DFT results

Formula & Symmetry & Theory & θD from the mean sound velocity [K] \\
\hline
Ba3PbTa2O9 & P-3m1 & PBEsol & 324.0 \\
CaMgPH & P4/nmm & PBEsol & 472.4 \\
V6CN5 & Amm2 & PBEsol & 870.3 \\
Sn7Si9 & R3m & PBEsol & 296.6 \\
HfTi2Cu2NiAl3 & Amm2 & PBEsol & 451.7 \\
Ga3AlSbAs3 & Amm2 & PET-MAD-S 1.6 (machine-learned potential) & 313.7 \\
IrSi2 & Cmce & PBEsol & 407.1 \\
Mo2TaNbC4 & Pmmm & PBEsol & 675.1 \\
B5N3AsP & Amm2 & PET-OMAD-S (machine-learned potential) & 653.3 \\
Mo5RuAgAl & Pmm2 & PBEsol & 438.8 \\
Ga4AlSb4As & I-4m2 & LDA & 283.0 \\
Ti2Rh2BiAs & P-4m2 & HSEsol & 327.9 \\